Calculated properties

(110) cubic Y₂AuZn surface (Fm3̄m), 10.0 Å thick film / DFT-PBEsol / DOS near E_F (about ±0.2 eV): 0.732 states/eV per atom